{"formula": "cadmium zinc telluride Cd3ZnTe4", "sg": "I-42m", "xc": "HSE06+D3", "total magnetic moment per atom [μB/atom]": 0.00}
{"formula": "mercury aluminum tin arsenide HgAl2SnAs4", "sg": "I-42m", "xc": "HSE06", "total magnetic moment per atom [μB/atom]": 0.00}
{"formula": "C6FSr", "sg": "P-3m1", "xc": "r2SCAN", "total magnetic moment per atom [μB/atom]": 0.00}
{"formula": "rubidium copper oxide Rb3CuO2", "sg": "P41212", "xc": "r²SCAN+U", "total magnetic moment per atom [μB/atom]": 0.00}
{"formula": "CuF2O2Rb3", "sg": "Immm", "xc": "r²SCAN+rVV10", "total magnetic moment per atom [μB/atom]": 0.00}
{"formula": "rocksaline MgN2W", "xc": "r2SCAN", "total magnetic moment per atom [μB/atom]": 0.00}
{"formula": "delafossite silver aluminate", "sg": "R-3m", "xc": "r²SCAN+rVV10", "total magnetic moment per atom [μB/atom]": 0.00}
{"formula": "scandium zirconium niobium phosphide Sc5Zr2NbP8", "sg": "R3m", "xc": "r2SCAN", "total magnetic moment per atom [μB/atom]": 0.00}